{"formula": "CaO3Sr", "sg": "P4/nmm", "xc": "derived from HSE06, and from the study of self-trapping (r2SCAN, with the carrier's self-interaction removed), with any spin-orbit correction", "theoretical Eg (incl. any SOC shift) − STH level depth [eV]": 2.77}
{"formula": "AsDy15O24", "sg": "R3", "xc": "derived from HSE06, and from the study of self-trapping (r2SCAN, with the carrier's self-interaction removed), with any spin-orbit correction", "remark": "4f levels left out", "theoretical Eg (incl. any SOC shift) − STH level depth [eV]": 2.34}
{"formula": "O9Te4", "sg": "R-3", "xc": "derived from HSE06, and from the study of self-trapping (r2SCAN+rVV10, with the carrier's self-interaction removed), with any spin-orbit correction", "theoretical Eg (incl. any SOC shift) − STH level depth [eV]": 2.47}
{"formula": "F3H2NZn2", "sg": "Pmn21", "xc": "derived from HSE06, and from the study of self-trapping (r2SCAN, with the carrier's self-interaction removed), with any spin-orbit correction", "theoretical Eg (incl. any SOC shift) − STH level depth [eV]": 2.85}
{"formula": "Ga2O5Sr2", "sg": "P21/c", "xc": "derived from HSE06, and from the study of self-trapping (r2SCAN, with the carrier's self-interaction removed), with any spin-orbit correction", "theoretical Eg (incl. any SOC shift) − STH level depth [eV]": 2.20}
{"formula": "CsF2GaO", "sg": "Pbcm", "xc": "derived from HSE06, and from the study of self-trapping (r2SCAN, with the carrier's self-interaction removed), with any spin-orbit correction", "theoretical Eg (incl. any SOC shift) − STH level depth [eV]": 2.94}
{"formula": "Al10Ba6In2O25", "sg": "C2", "xc": "derived from HSE06, and from the study of self-trapping (r2SCAN, with the carrier's self-interaction removed), with any spin-orbit correction", "theoretical Eg (incl. any SOC shift) − STH level depth [eV]": 1.61}
{"formula": "Y2S3", "sg": "R-3c", "xc": "derived from HSE06, and from the study of self-trapping (r2SCAN, with the carrier's self-interaction removed), with any spin-orbit correction", "theoretical Eg (incl. any SOC shift) − STH level depth [eV]": 2.94}